Calculated properties

a-InGaZnO4 (low density, 5.53 g/cc), Ga atom (bonded to 5 O at 1.88 to 2.00 Å), pristine, quenched model 4 | r2SCAN (remark: such values missed their lab check; a learned potential made the glass; the sign means little, as η is near 1) | gallium-71 quadrupolar coupling C_Q 6.2 MHz | η_Q 0.98